Calculated properties

[r2SCAN + T-matrix and Boltzmann transport] bixbyite In2O3 (Ia-3), Pb on In's site, C2-symmetric In site, charge +1, no free-carrier scattering, 1e20 defects/cm³ (remark: this method missed its lab check on dopants that give free carriers; the defect's scattering is probably a little low): lattice thermal conductivity κ_L at 300 K including only the force-constant perturbation of the defect = 13.3 W/(m·K)
[HSE06 on r2SCAN+rVV10 geometries] Mg-substituted polar orthorhombic Hf₀.₅Zr₀.₅O₂ with Mg on 6.25% of cation sites and 3.12% of the O sites vacant to compensate it, (001) thin film, in-plane biaxial strain -2%, one Hf₁₅Zr₁₅Mg₂O₆₂ quasirandom supercell, homogeneous ferroelectric switching along the Pbcm path in which O²⁻ penetrates the cation planes: calculated band-gap energy (at the transition state) = 4.75 eV
[transition-state theory on rev-vdW-DF2 on r2SCAN+rVV10 geometries] one Cl atom on free-standing monolayer 1H-WSe2 with two Se vacancies, one in each face and as close as they can be (remark: not checked against measurements; bonds of the sheet break open; rough, by a factor of ten or more; no tunnelling): log10 of the rate constant in s⁻¹ for crossing the barrier through the sheet from the landing site at 25 °C = -40.5, log10 of the rate constant in s⁻¹ for crossing the barrier through the sheet from the landing site at 400 °C = -10.9
[r2SCAN with HSE06 band edges] ordered PbZr₀.₅Ti₀.₅O₃ (R3m), Ti-site Pt (Pt_{Ti}) (remark: a further charge may be stable): highest stable charge state = 4 e, q_min (lowest stable charge state) = -2 e